Calculated properties

compound  symmetry  system  theory  remark  result
PtW  P4/mmm, tetragonal  -4.5% strain applied along the [110] axis  PET-OMat-S (machine-learned potential)  -  E(ε) − E(0) 18.84 meV atom⁻¹; applied uniaxial stress (σ > 0 for tension) -8.261 GPa
ordered CuTe0.5Se0.5  P-6m2, hexagonal  -3% biaxial (0001) strain at constant perpendicular cell length  MACE-MPA-0 (machine-learned potential)  doubtful: it relaxed to a cell whose proportions differ from the given one's by over 8%  E(ε) − E(0) 19.27 meV atom⁻¹; avg. in-plane stress (+ = tension) -5.858 GPa